Within r2SCAN, rhombohedral EuSc(BO3)2 (R-3, No. 148) is found to have an electron band mass of 11.00 m_e.
cubic Cs6RaCl8 (Fm-3m, No. 225) was studied in r2SCAN+rVV10, where its electron band mass equals 0.45 m_e.
Within r2SCAN+rVV10, C12H23BrO3 (P-1) is found to have an electron band mass of 2.20 m_e.
Within r2SCAN+rVV10, orthorhombic Pu2SeS2 (Immm, No. 71) is found to have an electron band mass of 20.00 m_e.
monoclinic KYGeS3 (P21/m, No. 11) was studied in r2SCAN+rVV10, where its electron band mass equals 0.51 m_e.
triclinic C13H22O4 (P-1, No. 2) was studied in r2SCAN+rVV10, where its electron band mass equals 2.50 m_e.
Within r2SCAN+rVV10, K3TmBi2S6 (C2/m) is found to have an electron band mass of 0.60 m_e.
Within r2SCAN, rhombohedral Tl2U3TiO12 (R-3m, No. 166) is found to have an electron band mass of 11.00 m_e.
trigonal NiTa2O6 (nickel tantalate) (P321, No. 150) was studied in r2SCAN+U, where its electron band mass equals 2.60 m_e.
Within r2SCAN, orthorhombic CaCuScTeS2 (Cmcm, No. 63) is found to have an electron band mass of 0.94 m_e.
rhombohedral CsIrS2 (R-3m, No. 166) was studied in r2SCAN, where its electron band mass equals 0.45 m_e.
Within r2SCAN+U, monoclinic CuCr(PO4)2 (P21/m, No. 11) is found to have an electron band mass of 7.30 m_e.